Within HSE06, Ta$_{4}$Ru$_{3}$RhGa$_{2}$Al$_{2}$ (Imm2) (remark: doubtful: the cell and its end members may not have kept one structure) is found to have an energy of mixing from Ta2Rh2GaAl and Ta2Ru2GaAl in the P-6m2 structure of -13.79 meV/atom.